Simulation summary

At the r2SCAN meta-GGA level, an In atom (bonded to 5 O and 1 H; to 6 O without the defect; 2.04 Å from the defect) at an O vacancy holding one H (charge +1; as H on metal; the missing O was bonded to 3 In; nearest metals In at 1.9 Å, In at 2.2 Å, In at 2.3 Å, Ga at 2.9 Å and Ga at 3.5 Å) in a-InGaZnO4 model prepared by cooling at 3 K/ps (remark: not checked against measurements; a learned potential made the glass; without the cell's charged background, about 0.2 eV higher per unit of positive charge; with the core hole its sign may differ) shows an initial-state contribution to the In 1s binding energy shift from the average over In atoms in the defect-free film of 0.69 eV and a ΔEB(In 1s, initial state) with respect to the same site in the defect-free cell of 0.57 eV.